When Ba2BeN2 (I4/mmm, #139) (uniaxially strained by +0.75% along [100]) is calculated with r²SCAN (remark: doubtful), the orientationally averaged electronic relative permittivity εr,∞ is 5.746 and the zero-frequency electronic refractive index (directional average) is 2.397.